Formula, Case, Method, E_vac − E_CBM [eV]
2H-silver gallium oxide(10-10) slab, "AgO2-terminated, with 2 Ga beneath, from the bulk band edges", HSE06 hybrid DFT, 4.38